First-principles data

crystal; space group; system; method; remark; result
Mo2SSe3; Pmn21; two-dimensional crystal, 2-layer slab; rev-vdW-DF2; -; cleavage energy 0.38 J m-2
L10 NiCu(110) slab; -; d_slab = 14.0 Å; PBE; -; work function 4.64 eV
C15b ZrNi5; -; Pd_Ni (6-fold site), Pd doping level: 5%; PBE; -; "a 6.747 angstrom; average bond length at the dopant site (6 nearest neighbors) 2.457 angstrom; change in cell volume per atom 1.932 %"
cubic MoO3; -; -; PBEsol; -; a 3.788 angstrom
Na2ReI6; R-3; -; rev-vdW-DF2; -; "a 7.582 angstrom; cell parameter along the c axis 19.36 angstrom; mass per unit volume 5.136 g/cc; average nearest-neighbour interatomic distance 2.839 angstrom; average spacing between neighboring layers 6.453 angstrom"
SnMgSe2; R-3m; -; PBE; -; "a 4.100 angstrom; cell parameter along the c axis 20.30 angstrom; mass per unit volume 5.072 g/cc; average nearest-neighbour interatomic distance 2.857 angstrom; mean separation ⟨d⟩ between tin and its 6 closest neighbors 3.027 angstrom"
WMoTe4; P-6m2; -; PBE0@PBE; -; "calculated maximum bandgap in the neighbourhood of the Fermi energy 1.804 eV; calculated ε(lowest unoccupied) − ε(highest occupied) 1.804 eV"
Mn2Au5; C2/m; (100) surface, 4.5 Å film; LDA; doubtful: it includes the strain energy of another functional's geometry; surface energy 2.03 J m-2
TiIrSi2(010) slab; P21/m; d_slab = 4.0 Å; PBE; -; density of electronic states g(E) within roughly 0.2 eV on either side of the Fermi level 0.548 states/eV per atom
VTa2NbC4; Pmm2; Va_V^{0}, cell size N_atoms = 32; r2SCAN; -; "average nearest-neighbor outward relaxation at the defect site 0.052 angstrom; maximum host-atom displacement 0.158 angstrom"
ZrO2; -; film, in (100) orientation,, around 10 angstroms thick, outermost oxygen swapped out for sulfur; HSE06@PBE; -; EA 4.67 eV
SiCO4; C2221; B_C, 1-in-4 replacement; PET-OMat-S (machine-learned potential); -; ΔE_sub -2.33 eV
chalcopyrite LiGaSe2; -; -; r2SCAN; -; directional harmonic mean hole mass ⟨1/m_h*⟩⁻¹ 0.491 m_e
Hg4ZnTe5(100) slab; Imm2; d_slab = 6.7 Å; optB88-vdW; doubtful: it includes the strain energy of another functional's geometry; surface energy 0.31 J m-2
CdHgI4; P-4m2; -; HSE06@PBE; -; "calculated maximum bandgap in the neighbourhood of the Fermi energy 2.366 eV; calculated ε(lowest unoccupied) − ε(highest occupied) 2.366 eV"
BaSrTiZrO6; Pmmm; -; MACE-MPA-0 (machine-learned potential); doubtful: the cell and its end members may not have kept one structure; alloy formation enthalpy from the P4/mmm parent compounds Ba2TiZrO6 and Sr2TiZrO6 2.795 meV per atom